Simulation summary

With transition-state theory on HSE06-D3(BJ)//r2SCAN+rVV10, we obtain for the reaction Ru(PhEt)(Et-chd) → Ru(PhEt)* + Et-chd (Ru(PhEt)(Et-chd) = (1-ethyl-1,4-cyclohexadiene)(ethylbenzene)ruthenium) on non-crystalline Si$_{3}$N$_{4}$ with 4.3 surface NH$_{2}$ and 4.3 surface NH per square nanometer (in-plane cell area 1.16 nm², pressure of the gas 10 Pa) (remark: r2SCAN+rVV10 missed its lab check on sticking probabilities; a lower path may exist; an approximate top, which may be no true saddle; crowded by its periodic images; its edge-sharing tetrahedra may be unusually reactive; one patch of a glass that a learned potential made; the slab has a lower form) a log10 of the net turnover frequency in s⁻¹ at 150 °C, neglecting competing reactions of -10.8, a log10 of the net turnover frequency in s⁻¹ at 250 °C, neglecting competing reactions of -8.1, a log10 of the net turnover frequency in s⁻¹ at 350 °C, neglecting competing reactions of -6.5 and a log10 of the net turnover frequency in s⁻¹ at 450 °C, neglecting competing reactions of -5.4. Calculations on the reaction Hf(OtBu)4 → C16H35HfO4* + H* (by C-H scission; Hf(OtBu)4 = tetrakis(tert-butoxo)hafnium) on Ru (0001), bare (in-plane cell area 1.57 nm², pressure of the gas 10 Pa) with transition-state theory on r2SCAN+rVV10 (remark: this method missed its lab check on sticking probabilities; assumes that the H is carried off; with estimated vibrations) yield a log10 of the net turnover frequency in s⁻¹ at 150 °C, neglecting competing reactions of 4.1, a log10 of the net turnover frequency in s⁻¹ at 250 °C, neglecting competing reactions of 4.0, a log10 of the net turnover frequency in s⁻¹ at 350 °C, neglecting competing reactions of 4.0 and a log10 of the net turnover frequency in s⁻¹ at 450 °C, neglecting competing reactions of 4.0. Calculations on the reaction SiMe(NMe2)3 → C7H20N3Si* + H* (by C-H scission, on the surface's metal atoms; SiMe(NMe2)3 = tris(dimethylamino)(methyl)silane) on bare TiN(100) (1.16 nm² cell, gas at 10 Pa) with transition-state theory on rev-vdW-DF2//r2SCAN+rVV10 (remark: this method missed its lab check on sticking probabilities; assumes that the H is carried off) yield a log10 of the net turnover frequency in s⁻¹ at 150 °C, neglecting competing reactions of -11.5, a log10 of the net turnover frequency in s⁻¹ at 250 °C, neglecting competing reactions of -10.2, a log10 of the net turnover frequency in s⁻¹ at 350 °C, neglecting competing reactions of -9.3 and a log10 of the net turnover frequency in s⁻¹ at 450 °C, neglecting competing reactions of -8.6. With transition-state theory on ωB97M-V//r2SCAN+rVV10, we obtain for the reaction O-[C2H6ClSi]* + Hf(NMe2)4 → O-Hf(NMe2)3* + [C2H6ClSi]NMe2 (Hf(NMe2)4 = tetrakis(dimethylamido)hafnium) at a full inhibitor layer of dichlorodimethylsilane (bound by SiMe2Cl2 + H* → SiC2H6Cl* + HCl; 2.8 per nm²), less one molecule per cell, on amorphous SiO2 with 4.1 OH per nm² (1.45 nm² cell, gas at 10 Pa) (remark: not checked against measurements; from a constrained structure, not a true saddle; one patch of a glass that a learned potential made; the slab has a lower form; the true top may be higher; with estimated vibrations) a log10 of the net turnover frequency in s⁻¹ at 150 °C, neglecting competing reactions of -3.8, a log10 of the net turnover frequency in s⁻¹ at 250 °C, neglecting competing reactions of -4.1 and a log10 of the net turnover frequency in s⁻¹ at 350 °C, neglecting competing reactions of -4.3. Calculations on the reaction Hf(NMe2)4 → C8H23HfN4* + H* (by C-H scission; Hf(NMe2)4 = tetrakis(dimethylamido)hafnium) at a full inhibitor layer of methanethiol (bound by MeSH → CH3S* + ½ H2; 6.1 per nm²), less one molecule per cell, on Cu (111), bare (in-plane cell area 1.48 nm², pressure of the gas 10 Pa) with transition-state theory on r2SCAN+rVV10 (remark: not checked against measurements; a product has no bond to the surface, and might desorb; assumes that the H is carried off; the inhibitors move aside, over an unknown barrier; with estimated vibrations) yield a log10 of the net turnover frequency in s⁻¹ at 150 °C, neglecting competing reactions of -7.2, a log10 of the net turnover frequency in s⁻¹ at 250 °C, neglecting competing reactions of -6.8 and a log10 of the net turnover frequency in s⁻¹ at 350 °C, neglecting competing reactions of -6.6. Calculations on the reaction [CH3S]* + Hf(NMe2)4 → NMe2* + [CH3S]Hf(NMe2)3 (Hf(NMe2)4 = tetrakis(dimethylamido)hafnium) at a full inhibitor layer of methanethiol (bound by MeSH + OH* → CH3S* + H2O; 3.3 per nm²) on amorphous HfO$_{2}$ surface bearing 6.7 OH groups per nm² (in-plane cell area 1.19 nm², pressure of the gas 10 Pa) with transition-state theory on r2SCAN+rVV10 (remark: not checked against measurements; from a constrained structure, not a true saddle; one patch of a glass that a learned potential made; the products lie above the transition state; the separated products may be too high; with estimated vibrations) yield a log10 of the net turnover frequency in s⁻¹ at 150 °C, neglecting competing reactions of -5.6, a log10 of the net turnover frequency in s⁻¹ at 250 °C, neglecting competing reactions of -6.0 and a log10 of the net turnover frequency in s⁻¹ at 350 °C, neglecting competing reactions of -6.2. Calculations on the reaction [C5H4N]* + Mo(CO)6 → [C5H4N]Mo(CO)5* + CO at a full inhibitor layer of pyridine (bound by pyridine → C5H4N* + ½ H2; 4.7 per nm²) on W (110), bare (in-plane cell area 1.48 nm², pressure of the gas 10 Pa) with transition-state theory on rev-vdW-DF2//r2SCAN+rVV10 (remark: not checked against measurements; a higher saddle may lie on the way; with estimated vibrations) yield a log10 of the net turnover frequency in s⁻¹ at 150 °C, neglecting competing reactions of -34.6, a log10 of the net turnover frequency in s⁻¹ at 250 °C, neglecting competing reactions of -28.5 and a log10 of the net turnover frequency in s⁻¹ at 350 °C, neglecting competing reactions of -24.3. With transition-state theory on HSE06-D3(BJ)//r2SCAN+rVV10, we obtain for the reaction O-H* + WCl5 → O-WCl4* + HCl at a full inhibitor layer of (dimethylamino)trimethylsilane (bound by SiMe3(NMe2) + H* → SiC3H9* + C2H7N; 2.7 per nm²) on amorphous Al2O3 with 7.2 OH per nm² (1.11 nm² cell, gas at 10 Pa) (remark: not checked against measurements; from a constrained structure, not a true saddle; one patch of a glass that a learned potential made; the slab has a lower form; with estimated vibrations) a log10 of the net turnover frequency in s⁻¹ at 250 °C, neglecting competing reactions of -6.5, a log10 of the net turnover frequency in s⁻¹ at 400 °C, neglecting competing reactions of -5.2 and a log10 of the net turnover frequency in s⁻¹ at 550 °C, neglecting competing reactions of -4.3.